DFT-r2SCAN run on Rb2AgGaF6 (rubidium silver gallium fluoride) (space group Fm-3m, no. 225) finished: F_vib(50 K) = 37 meV per atom, F_vib(100 K) = 32 meV per atom, F_vib(200 K) = 11 meV per atom, F_vib(298 K) = -19 meV per atom, F_vib(600 K) = -155 meV per atom, F_vib(1000 K) = -392 meV per atom
DFT-r2SCAN run on Nd3Sb5O12 (space group I-43m) finished: F_vib(50 K) = 55 meV per atom, F_vib(100 K) = 53 meV per atom, F_vib(200 K) = 40 meV per atom, F_vib(298 K) = 19 meV per atom, F_vib(600 K) = -84 meV per atom, F_vib(1000 K) = -278 meV per atom
DFT-r2SCAN run on Cu2InGaSe4 (copper indium gallium selenide) (space group I-4, no. 82) finished: F_vib(50 K) = 26 meV per atom, F_vib(100 K) = 21 meV per atom, F_vib(200 K) = -2 meV per atom, F_vib(298 K) = -36 meV per atom, F_vib(600 K) = -184 meV per atom, F_vib(1000 K) = -440 meV per atom
r2SCAN+rVV10 run on TlTbSe2 (space group R-3m) finished: F_vib(50 K) = 17 meV per atom, F_vib(100 K) = 9 meV per atom, F_vib(200 K) = -22 meV per atom, F_vib(298 K) = -65 meV per atom, F_vib(600 K) = -241 meV per atom, F_vib(1000 K) = -534 meV per atom
DFT-r2SCAN run on Na3GaB4O9 (space group P21/m, no. 11) finished: F_vib(50 K) = 102 meV per atom, F_vib(100 K) = 101 meV per atom, F_vib(200 K) = 94 meV per atom, F_vib(298 K) = 82 meV per atom, F_vib(600 K) = 15 meV per atom, F_vib(1000 K) = -124 meV per atom
DFT-r2SCAN run on Gd3InN (gadolinium indium nitride) (space group Pm-3m, no. 221) finished: F_vib(50 K) = 27 meV per atom, F_vib(100 K) = 21 meV per atom, F_vib(200 K) = -3 meV per atom, F_vib(298 K) = -39 meV per atom, F_vib(600 K) = -190 meV per atom, F_vib(1000 K) = -450 meV per atom
r2SCAN+U run on rhombohedral BiFeO3 (space group R3c) finished: F_vib(50 K) = 55 meV per atom, F_vib(100 K) = 52 meV per atom, F_vib(200 K) = 40 meV per atom, F_vib(298 K) = 20 meV per atom, F_vib(600 K) = -81 meV per atom, F_vib(1000 K) = -271 meV per atom
DFT-r2SCAN run on Sr2LaTaN4 (strontium lanthanum tantalum nitride) (space group Pmn21, no. 31) finished: F_vib(50 K) = 55 meV per atom, F_vib(100 K) = 52 meV per atom, F_vib(200 K) = 38 meV per atom, F_vib(298 K) = 16 meV per atom, F_vib(600 K) = -90 meV per atom, F_vib(1000 K) = -287 meV per atom
DFT-r2SCAN run on neodymium aluminum oxide perovskite (space group R-3c, no. 167) finished: F_vib(50 K) = 72 meV per atom, F_vib(100 K) = 71 meV per atom, F_vib(200 K) = 63 meV per atom, F_vib(298 K) = 48 meV per atom, F_vib(600 K) = -31 meV per atom, F_vib(1000 K) = -191 meV per atom
r2SCAN+U run on BaMoF6 (barium molybdenum fluoride) (space group P-1, no. 2) finished: F_vib(50 K) = 48 meV per atom, F_vib(100 K) = 44 meV per atom, F_vib(200 K) = 29 meV per atom, F_vib(298 K) = 5 meV per atom, F_vib(600 K) = -109 meV per atom, F_vib(1000 K) = -318 meV per atom
DFT-r2SCAN run on ZnCr5Se8 (zinc chromium selenide) (space group F-43m, no. 216) finished: F_vib(50 K) = 31 meV per atom, F_vib(100 K) = 28 meV per atom, F_vib(200 K) = 9 meV per atom, F_vib(298 K) = -20 meV per atom, F_vib(600 K) = -152 meV per atom, F_vib(1000 K) = -387 meV per atom
DFT-r2SCAN run on Cr2Al (space group I4/mmm) finished: F_vib(50 K) = 48 meV per atom, F_vib(100 K) = 47 meV per atom, F_vib(200 K) = 37 meV per atom, F_vib(298 K) = 19 meV per atom, F_vib(600 K) = -78 meV per atom, F_vib(1000 K) = -265 meV per atom
DFT-r2SCAN run on MnV2Se4 (space group C2/m) finished: F_vib(50 K) = 31 meV per atom, F_vib(100 K) = 28 meV per atom, F_vib(200 K) = 10 meV per atom, F_vib(298 K) = -19 meV per atom, F_vib(600 K) = -151 meV per atom, F_vib(1000 K) = -385 meV per atom
DFT-r2SCAN run on ZnSiAsP (space group Cc) finished: F_vib(50 K) = 46 meV per atom, F_vib(100 K) = 44 meV per atom, F_vib(200 K) = 30 meV per atom, F_vib(298 K) = 8 meV per atom, F_vib(600 K) = -102 meV per atom, F_vib(1000 K) = -305 meV per atom
DFT-r2SCAN run on KScS2 (space group R-3m) finished: F_vib(50 K) = 36 meV per atom, F_vib(100 K) = 34 meV per atom, F_vib(200 K) = 19 meV per atom, F_vib(298 K) = -6 meV per atom, F_vib(600 K) = -126 meV per atom, F_vib(1000 K) = -344 meV per atom
DFT-r2SCAN run on LiErP4O12 (space group C2/c) finished: F_vib(50 K) = 99 meV per atom, F_vib(100 K) = 97 meV per atom, F_vib(200 K) = 90 meV per atom, F_vib(298 K) = 78 meV per atom, F_vib(600 K) = 8 meV per atom, F_vib(1000 K) = -134 meV per atom
DFT-r2SCAN run on Hf7TiO16 (hafnium titanium oxide) (space group P1, no. 1) finished: F_vib(50 K) = 69 meV per atom, F_vib(100 K) = 67 meV per atom, F_vib(200 K) = 59 meV per atom, F_vib(298 K) = 43 meV per atom, F_vib(600 K) = -41 meV per atom, F_vib(1000 K) = -207 meV per atom
DFT-r2SCAN run on ZnPtF6 (zinc platinum fluoride) (space group P-31c, no. 163) finished: F_vib(50 K) = 56 meV per atom, F_vib(100 K) = 53 meV per atom, F_vib(200 K) = 42 meV per atom, F_vib(298 K) = 22 meV per atom, F_vib(600 K) = -78 meV per atom, F_vib(1000 K) = -267 meV per atom
DFT-r2SCAN run on AgGa5Se8 (silver gallium selenide) (space group C2, no. 5) finished: F_vib(50 K) = 28 meV per atom, F_vib(100 K) = 22 meV per atom, F_vib(200 K) = 0.0 meV per atom, F_vib(298 K) = -34 meV per atom, F_vib(600 K) = -179 meV per atom, F_vib(1000 K) = -432 meV per atom
r2SCAN+U run on CuFe2(AsO4)2(OH)2 (space group P-1, no. 2) finished: F_vib(50 K) = 102 meV per atom, F_vib(100 K) = 100 meV per atom, F_vib(200 K) = 93 meV per atom, F_vib(298 K) = 78 meV per atom, F_vib(600 K) = 3 meV per atom, F_vib(1000 K) = -149 meV per atom
DFT-r2SCAN run on Ag6TiF12 (silver titanium fluoride) (space group R-3, no. 148) finished: F_vib(50 K) = 35 meV per atom, F_vib(100 K) = 29 meV per atom, F_vib(200 K) = 8 meV per atom, F_vib(298 K) = -24 meV per atom, F_vib(600 K) = -163 meV per atom, F_vib(1000 K) = -406 meV per atom
r2SCAN+rVV10 run on Mg2Ga2Se4S (space group P-3m1) finished: F_vib(50 K) = 33 meV per atom, F_vib(100 K) = 29 meV per atom, F_vib(200 K) = 10 meV per atom, F_vib(298 K) = -19 meV per atom, F_vib(600 K) = -151 meV per atom, F_vib(1000 K) = -385 meV per atom
DFT-r2SCAN run on Ba3Al2F12 (barium aluminum fluoride) (space group Pnnm, no. 58) finished: F_vib(50 K) = 52 meV per atom, F_vib(100 K) = 50 meV per atom, F_vib(200 K) = 37 meV per atom, F_vib(298 K) = 15 meV per atom, F_vib(600 K) = -91 meV per atom, F_vib(1000 K) = -288 meV per atom
r2SCAN+rVV10 run on Ba2ZnBiP (barium zinc bismuth phosphide) (space group P21/m, no. 11) finished: F_vib(50 K) = 20 meV per atom, F_vib(100 K) = 12 meV per atom, F_vib(200 K) = -17 meV per atom, F_vib(298 K) = -58 meV per atom, F_vib(600 K) = -228 meV per atom, F_vib(1000 K) = -513 meV per atom